Q: What does r2SCAN on PBEsol geometries give for amorphous Ti72C18N10 (a-Ti72C18N10) (from a melt-quench simulation) (remark: a learned potential made the glass)?
A: The approx. PDOS_Ti(EF)/ΣPDOS(EF) is 98 %, the approx. PDOS_C(EF)/ΣPDOS(EF) is 2 % and the approx. PDOS_N(EF)/ΣPDOS(EF) is 1 %.

Q: What does r2SCAN give for a Ga atom (with a share of the trapped electrons; neighbours O at 1.89, 1.96, 1.97 and 2.17 Å; nearest metal Ga at 2.78 Å; 1.66 Å from the defect) at an O vacancy (charge 0; the missing O was bonded to 3 Ga; nearest metals Ga at 1.4 Å, Ga at 1.7 Å, Ga at 2.5 Å, Ga at 3.3 Å and Ga at 3.4 Å) in amorphous Ga2O3 (remark: such values missed their lab check; a learned potential made the glass)?
A: The gallium-71 quadrupolar coupling C_Q is -11.0 MHz and the EFG asymmetry parameter η is 0.79.